Calculated properties

* wurtzite ZnO [P63mc], S on O's site next to S on O's site, charge +1, spin 1/2, about Cs symmetry, nucleus: Zn with 3 O at 1.94 to 1.95 Å and 1 S at 2.29 Å, 2.29 Å from the atom with the most spin, mean of 2 alike: HSE06 hybrid DFT (remark: this charge is never the stable one; the isotropic part lacks core polarization) smallest-magnitude principal value of the ⁶⁷Zn hyperfine tensor -5.24 MHz, zinc-67 hyperfine interaction along the principal axis of intermediate coupling strength -5.51 MHz, principal component of A(⁶⁷Zn) with the largest absolute value -6.92 MHz
* wurtzite AlN [P63mc], Zn on Al's site next to Zr on Al's site, charge +1, spin 1/2, about Cs symmetry, nucleus: Zn with 4 N at 1.96 to 2.18 Å, part of the defect, 2.18 Å from the atom with the most spin: HSE06 hybrid DFT (remark: the isotropic part lacks core polarization) smallest-magnitude principal value of the ⁶⁷Zn hyperfine tensor -36.1 MHz, zinc-67 hyperfine interaction along the principal axis of intermediate coupling strength -62.8 MHz, principal component of A(⁶⁷Zn) with the largest absolute value -65.4 MHz
* diamond cubic Si [Fd3̄m], pair made of Pt on a lattice site and Zn on a lattice site, charge -1, spin 1/2, about Cs symmetry, nucleus: Zn with 3 Si at 2.35 to 2.37 Å and 1 Pt at 2.54 Å, part of the defect, 2.54 Å from the atom with the most spin: HSE06 hybrid DFT (remark: sensitive to the k-mesh; rough, as it's sensitive to the k-mesh; the isotropic part lacks core polarization) smallest-magnitude principal value of the ⁶⁷Zn hyperfine tensor -6.26 MHz, zinc-67 hyperfine interaction along the principal axis of intermediate coupling strength -11.7 MHz, principal component of A(⁶⁷Zn) with the largest absolute value -13.5 MHz